Simulation summary

RuCr2 in Fd-3m by PBEsol => electronic density of states near the Fermi level (within about 0.2 eV) 0.766 states/eV per atom